* C10H16Cu3N10Zn (No. 2): hybrid DFT (HSE06) calculated band gap 3.59 eV
* AuBiAs2 (No. 12): hybrid DFT (HSE06) calculated band gap 0.00 eV
* (H3O)CF3SO3 (P21/c): hybrid DFT (HSE06) calculated band gap 8.61 eV
* Zr2Pt2AlSb (No. 122): hybrid DFT (HSE06) calculated band gap 1.44 eV
* CsYMnSe3 (No. 63): hybrid DFT (HSE06) calculated band gap 2.99 eV
* Ba2Sr2La2Cu6O13 (No. 42): hybrid DFT (HSE06) calculated band gap 2.42 eV
* Rb4TlZn3F12 (Im-3m): hybrid DFT (HSE06) calculated band gap 1.41 eV
* Hf3Pd2ZnAl3 (No. 189): DFT (r2SCAN) calculated band gap 0.00 eV